| compound | symmetry | method | result |
|---|---|---|---|
| MgHfN2 | I41/amd | r²SCAN | shear modulus 158 GPa; Young's modulus (Y) 377 GPa |
| NaAlSiTeSe3 | P1 | r2SCAN+rVV10 | magnetic moment per atom 0.00 μB per atom |